{"compound": "rutile MoO2", "space_group": "P42/mnm", "system": "(001) surface, 5.4 Å film", "method": "WC", "surface formation energy [J/m2]": 1.47}
{"compound": "TiGeO4", "space_group": "Cmmm", "system": "(100) surface, 9.6 Å film", "method": "rigid-ion Morse (force field)", "surface formation energy [J/m2]": 1.91}
{"compound": "(010)-oriented monoclinic ordered Ga0.6Al0.4As surface", "space_group": "Cm", "system": "4.0 Å film", "method": "SevenNet-l3i5 (machine-learned potential)", "surface formation energy [J/m2]": 0.50}
{"compound": "cubic gallium antimonide (GaSb)", "space_group": "Pa-3", "system": "(001) slab, 11.3 Å film", "method": "DFT-LDA", "remark": "doubtful: it includes the strain energy of another functional's geometry", "surface formation energy [J/m2]": 0.52}
{"compound": "(110)-oriented L10 FePt surface", "space_group": "P4/mmm", "system": "9.5 Å film", "method": "MEAM (force field)", "surface formation energy [J/m2]": 2.76}
{"compound": "(100)-oriented orthorhombic As2FeMo surface", "space_group": "Pmn21", "system": "10.0 Å film", "method": "GGA-PBE", "surface formation energy [J/m2]": 1.40}
{"compound": "(100)-oriented tetragonal Ir2LaSi2 surface", "space_group": "P4/nmm", "system": "4.2 Å film", "method": "GGA-PBEsol", "surface formation energy [J/m2]": 1.72}
{"compound": "(100)-oriented tetragonal AgInTe2 surface", "space_group": "P-421m", "system": "14.7 Å film", "method": "r²SCAN", "remark": "doubtful: it includes the strain energy of another functional's geometry", "surface formation energy [J/m2]": 0.00}
{"compound": "InGaSbAs", "space_group": "P3m1", "system": "(11-20) surface, 4.4 Å film", "method": "GGA-PBEsol", "remark": "doubtful: it includes the strain energy of another functional's geometry", "surface formation energy [J/m2]": 0.42}
{"compound": "(001)-oriented beta-sodium thioantimonate surface", "system": "17.8 Å film", "method": "LAK", "remark": "doubtful: it includes the strain energy of another functional's geometry", "surface formation energy [J/m2]": 0.30}
{"compound": "HfTiSbP", "space_group": "P63mc", "system": "(11-20) surface, 3.7 Å film", "method": "GGA-PBE", "surface formation energy [J/m2]": 1.06}
{"compound": "tetragonal ferrous chloride (FeCl2)", "space_group": "P42/mnm", "system": "(100) slab, 14.9 Å film", "method": "PW91", "remark": "not the ground state; doubtful: it includes the strain energy of another functional's geometry", "surface formation energy [J/m2]": 0.01}
{"compound": "R-Nb2O5", "space_group": "C2/m", "system": "(100) surface, 6.4 Å film", "method": "GGA-PBEsol", "surface formation energy [J/m2]": 0.75}
{"compound": "(001)-oriented MoPt2-type Ni2V surface", "system": "15.0 Å film", "method": "WC", "remark": "doubtful: it includes the strain energy of another functional's geometry", "surface formation energy [J/m2]": 3.04}
{"compound": "orthorhombic zirconium disilicide (ZrSi2)", "space_group": "Cmcm", "system": "(001) slab, 3.7 Å film", "method": "GGA-PBEsol", "surface formation energy [J/m2]": 1.81}
{"compound": "(10-10)-oriented rhombohedral NiPt surface", "space_group": "R-3m", "system": "4.6 Å film", "method": "DFT-LDA", "surface formation energy [J/m2]": 2.45}